Simulation summary

In2Ga3P2Sb3 (R3m) by r²SCAN -> density 5.198 g/cc, average nearest-neighbor distance 2.567 Å, a-axis length 4.270 Å, unit cell dimension c 52.56 Å, ⟨dNN⟩ (Ga site, 4-fold coordination) 2.591 Å
ordered Ba0.25Sr0.75TiO3 (#38) by r²SCAN -> density 5.321 g/cc, average nearest-neighbor distance 2.087 Å, a-axis length 7.858 Å, b lattice parameter 7.862 Å, unit cell dimension c 7.916 Å, ⟨dNN⟩ (Ti site, 6-fold coordination) 1.971 Å
Os8Al (#139) by GGA-PBEsol -> density 20.20 g/cc, average nearest-neighbor distance 2.574 Å, a-axis length 9.554 Å, unit cell dimension c 2.790 Å, mean first-shell distance ⟨R⟩ for the Os site 2.763 Å
Bi2Se2S (R3m) by rev-vdW-DF2 -> density 7.218 g/cc, average nearest-neighbor distance 2.869 Å, a-axis length 4.128 Å, unit cell dimension c 28.43 Å, ⟨dNN⟩ (Bi site, 6-fold coordination) 2.952 Å
In4NP2Sb (#6) by r²SCAN -> density 5.461 g/cc, average nearest-neighbor distance 2.408 Å, a-axis length 7.170 Å, b lattice parameter 4.079 Å, unit cell dimension c 7.258 Å, lattice parameter β (conventional cell) 109.8 degrees
CsVBr6 (#216) by r²SCAN -> density 3.673 g/cc, average nearest-neighbor distance 2.606 Å, a-axis length 10.62 Å, mean first-shell distance ⟨R⟩ for the Br site 2.441 Å
TiTaO4 (#12) by r²SCAN -> density 6.231 g/cc, average nearest-neighbor distance 1.912 Å, a-axis length 12.69 Å, b lattice parameter 3.844 Å, unit cell dimension c 6.743 Å, lattice parameter β (conventional cell) 108.3 degrees
Nb2WReS8 (Pmm2) by r2SCAN+rVV10 -> density 6.057 g/cc, average nearest-neighbor distance 2.426 Å, a-axis length 3.279 Å, b lattice parameter 12.09 Å, unit cell dimension c 5.618 Å, ⟨dNN⟩ (S site, 3-fold coordination) 2.434 Å
A15 V3Co, -1% (110) biaxial strain by r²SCAN -> density 7.240 g/cc, average nearest-neighbor distance 2.362 Å, shortest V–neighbor distance in the first coordination shell 2.285 Å, first-shell V bond distance (max.) 2.834 Å, εzz (z normal to the (110) plane) 0.803 %
Pd3O8 (#148) by r²SCAN -> density 6.141 g/cc, average nearest-neighbor distance 1.655 Å, a-axis length 6.710 Å, unit cell dimension c 9.306 Å, ⟨dNN⟩ (Pd site, 6-fold coordination) 2.090 Å
Al4NP2Sb (#6) by r²SCAN -> density 3.295 g/cc, average nearest-neighbor distance 2.179 Å, a-axis length 6.573 Å, b lattice parameter 3.726 Å, unit cell dimension c 6.672 Å, lattice parameter β (conventional cell) 109.5 degrees
Ti2NbNi3 (Amm2) by GGA-PBEsol -> density 7.563 g/cc, average nearest-neighbor distance 2.527 Å, a-axis length 4.296 Å, b lattice parameter 2.655 Å, unit cell dimension c 14.04 Å, ⟨dNN⟩ (Ni site, 12-fold coordination) 2.617 Å